Simulation summary

Within HSE06 on r²SCAN geometries, an In atom (with a share of the trapped electrons; neighbours O at 2.06, 2.10, 2.24 and 2.60 Å; nearest metal In at 2.78 Å; 4.71 Å from the defect) at interstitial H (charge -1; as a hydroxyl; nearest metals Zn at 2.3 Å, Zn at 2.6 Å, In at 2.9 Å, In at 3.0 Å and In at 3.3 Å) in amorphous InGaZnO4 with a low mass density of 5.24 g cm⁻³ (remark: such values missed their lab check, which had only other elements; a learned potential made the glass; metals trap two of the electrons, and in HSE06 such forms are almost never as stable as charge +1; the sign means little, as η is near 1) is found to have a quadrupole coupling C_Q of ¹¹⁵In of -244 MHz and a field-gradient asymmetry η of 0.92.